First-principles data

## the gas-phase dissociative ionization e⁻ + Mg(NH2)(OtBu) → Mg(NH2) + OtBu⁺ (rearranged) + 2 e⁻
PBE0-D3(BJ)//ωB97X-D3(BJ) results
remark: not checked against measurements
thermochemical threshold energy at 0 K: 9.83 eV

## gas-phase dissociative electron attachment e⁻ + SiF2(OMe) → SiF2 + OCH3⁻
CCSD(T)//ωB97X-D3(BJ) results
remark: not checked against measurements
thermochemical threshold energy at 0 K: 1.34 eV

## gas-phase dissociative ionization e⁻ + SiMe2(OiPr) → SiMe2 + OiPr⁺ (rearranged) + 2 e⁻
B2GP-PLYP-D3(BJ)//ωB97X-D3(BJ) results
remark: not checked against measurements
thermochemical threshold energy at 0 K: 9.51 eV

## the gas-phase dissociative electron attachment e⁻ + Cr(CO)3 → Cr(CO)2⁻ + CO
B2GP-PLYP-D3(BJ)//ωB97X-D3(BJ) results
remark: not checked against measurements; a ground state's spin is unsure
thermochemical threshold energy at 0 K: 0.62 eV